{"formula": "strontium azide (Sr(N3)2)", "sg": "Fddd, orthorhombic", "xc": "HSE", "modulus of elasticity (HSE06) [GPa]": 47, "modulus of rigidity [GPa]": 18.3, "B (HSE06) [GPa]": 38, "Poisson ratio ν of the polycrystalline aggregate": 0.295, "measured": "bulk modulus 26 GPa"}
{"formula": "double perovskite NaLa2TaO6", "xc": "HSE", "computed direct gap Eg^dir [eV]": 5.86}